formula & symmetry & system & functional & work function Φ [eV] \\
\hline
Zr4TiN5 & C2/m & (101) face & r²SCAN & 2.2 \\